Computed values

DFT (PBEsol) predicts that the (0 1 0) PtNp surface [Cmcm, orthorhombic] (15.4 Å thin film) has a surface energy of 1.24 J/m^2.

BEEF-vdW predicts that Pb substituting for Al (next to 10 Al and 2 Ta) in TaAl7 [Fm-3m] (1 in 56) has an electronic density of states near the Fermi level (within about 0.4 eV) of 0.598 states/eV per atom.

optB86b-vdW gives the (1 1 0) PdLa3 surface [Cmcm, orthorhombic] (11.0 Å thin film) an electronic density of states near the Fermi level (within about 0.4 eV) of 1.423 states/eV per atom.

r2SCAN+D3(BJ)-ATM predicts that the (0 0 1) MgSi2O5 surface [Cmcm, orthorhombic] (4.8 Å thin film) has a valence band maximum below the vacuum level of 7.37 eV.

HSE06+D3 predicts that Zr3S5Te [R3, rhombohedral] has a ρ of 4.123 g/cm3, a mean NN distance of 2.592 Å, an a of 6.427 Å, a c lattice constant of 18.97 Å and an average distance between Zr and its 6 nearest neighbours of 2.613 Å.

HSE06 hybrid DFT predicts that OsYRa2O6 [I4/mmm, tetragonal] (remark: not the ground state) has a calculated max. energy gap near E_F of 1.816 eV, a calculated HOMO-LUMO energy gap ΔE_HL of 1.816 eV and a maximum spin magnetic moment on a single atom of 2.180 Bohr magnetons.

DFT-LDA gives a (010) film of TiSi (about 8 Å thick, with Hf for the outermost Ti) an electronic density of states near the Fermi level (within about 0.2 eV) of 0.722 states/eV per atom.

HSE06 hybrid DFT gives SnAg3 [Imm2, orthorhombic] a calculated band gap E_g of 0.00 eV. In the lab, SnAg3 (Pmmn) shows a band gap of 0 eV (a metal, no gap).

r2SCAN meta-GGA predicts that neutral antisite Ta on the Co sublattice (site 2 of 2) in AlCo6Ta [P-6m2, hexagonal] (pure-element reservoirs, 24-atom supercell) has an E_form of 0.48 eV.

HSE06 hybrid DFT predicts that a neutral Al vacancy (next to 4 Al and 4 Ti) in TiRuAl2 [F-43m] (32-atom cell, from the pure elements) (remark: doubtful: it includes the strain energy of another functional's geometry) has an E_form of 1.68 eV.

HSE06 hybrid DFT predicts that a neutral As vacancy (site 5 of 5) in In7GaAs5Sb3 [Pm] (32-atom cell) has a calculated HOMO-LUMO energy gap ΔE_HL of 0.000 eV.

PET-OMAD-S (machine-learned potential) predicts that the (110) surface of Pb2SeTe [P2/m] (11.5 Å film) has a surface energy of 0.44 J/m^2.